DFT results

We ran PET-OMat-S (machine-learned potential) on Cd₂MgS₂Se [P3m1] and found that its lowest zone-center optical phonon frequency (negative if imaginary) is 39.02 1/cm. When HgCd₂S₂Se [P3m1] ((0001) biaxial strain, ε = +1.6%) is calculated with PBE+D3(BJ), the lowest zone-center optical phonon frequency (negative if imaginary) is 19.60 1/cm.